Compound  Space group  Case  Method  Result
ordered Ta$_{0.5}$Nb$_{0.5}$O$_2$  Pmn2$_1$  at 5 GPa  DFT-LDA  near-Fermi-level density of states (DOS, window half-width ≈ 0.4 eV) 0.422 states/eV per atom
ordered Si$_{0.5}$Ge$_{0.125}$Sn$_{0.375}$  P3m1  -0.8% biaxial strain in the (0001) plane  WC  near-Fermi-level density of states (DOS, window half-width ≈ 0.2 eV) 0.026 states/eV per atom